Calculated properties

optB88-vdW//rev-vdW-DF2 gives O adatom layer on RhAl(110) terminated by both Al and Rh atoms (1.01 nm² cell) (remark: not checked against measurements; the surface itself rearranges) an average formation energy per adsorbate at a coverage of 8.9 nm⁻², relative to gas-phase O2 of -3.18 eV, an average formation energy per adsorbate at a coverage of 9.9 nm⁻², relative to gas-phase O2 of -3.16 eV and an average formation energy per adsorbate at a coverage of 11.9 nm⁻², relative to gas-phase O2 of -3.00 eV.
rev-vdW-DF2 gives the reaction TaCp2* → Ta(Cp)* + (Cp)* on Si-terminated TaSi2(10-12) (remark: this method missed its lab check; the surface itself rearranges; the barrier may be far too high, as the path may not begin at the reactant's lowest pose) a reaction barrier measured from the adsorbed reactant of 0.37 eV.
rev-vdW-DF2 gives an ordered monolayer of the thiol C2H6S (R-SH → RS* + H*, R = ethyl, H* on a surface anion) on bare Cu2O(111) (3.23 molecules per nm², 1 per cell) (remark: this kind of calculation missed its lab check; a non-stoichiometric surface may be more stable; includes a rearrangement of the surface) a molecular layer thickness, taken as the vertical distance from the uncoated surface's top atom to the layer's top atom, H not counted of 2.8 Å.
GGA-PBEsol gives interstitial O in a stack of monoclinic HfO2(010) between Pt(111) electrodes (1.9 Å from the electrode's outer plane at interface 1, 9.4×10¹³ per cm²) (remark: one site in one model; only its sign was checked against measurements) a ΔSBH for electrons (positive = increase in effective work function) of 0.20 eV.
RPBE//r2SCAN+rVV10 predicts that the reaction GeH4(g) + Cl* → H* + GeH3Cl(g) (exchange with a surface group; the two bonds swap partners) at a surface Ge atom on Cl-covered Ge(111) (1.25 nm² cell) (remark: not checked against measurements) has an E_ads of the unreacted molecule (negative = bound) of 0.07 eV, an energy of the separated products relative to the separated reactants of -0.19 eV, an energy change from separated reactants to products still adsorbed on the surface of -0.12 eV and an energy cost of desorbing the gaseous product from the surface of -0.08 eV.
HSE06 on r2SCAN geometries gives an In atom (neighbours O at 2.03, 2.09, 2.17, 2.18 and 2.21 Å; nearest metal In at 3.12 Å; 2.29 Å from the defect) at an O vacancy (charge +1; the missing O was bonded to 3 In; nearest metals In at 2.1 Å, In at 2.3 Å, In at 2.4 Å, Ga at 3.6 Å and Zn at 3.7 Å) in reduced-density amorphous InGaZnO4 (ρ = 5.53 g cm⁻³) (remark: not checked against measurements; a learned potential made the glass; this method's Ga and In couplings were 30 to 70% too small in two measured radicals; the isotropic part lacks core polarization; this form is never the stable one in HSE06) a ¹¹⁵In hyperfine tensor average (Axx + Ayy + Azz)/3 of 145 MHz, a smallest-magnitude principal value of the ¹¹⁵In hyperfine tensor of 141 MHz, a principal value of A(¹¹⁵In) with the second-largest magnitude of 142 MHz and a ¹¹⁵In A-tensor principal value (largest by absolute value) of 151 MHz.
GGA-PBEsol predicts that cluster of 3 Au atoms on Ti(0001) (lowest flat-lying form) (remark: the program warned about an electronic state; the slab's magnetism may be an artefact) has a min. d(Au–Au), intracluster of 2.93 Å, a min. distance to a surface titanium atom of 2.59 Å, a net Hirshfeld spin moment of the cluster of 0.0 μB and an adhesion energy of the cluster to the support, without cluster relaxation energy (positive = attractive) of 10.90 eV.
LDA predicts that w-ZnO:Ca with Ca at 16.7% of cation sites (stress-free, one quasi-random Zn40Ca8O48 cell, single domain) (remark: not checked against measurements) has a second-order elastic constant C11 of 196 GPa, a second-order elastic constant C12 of 128 GPa, a second-order elastic constant C13 of 116 GPa, a second-order elastic constant C33 of 170 GPa and a second-order elastic constant C44 of 35 GPa.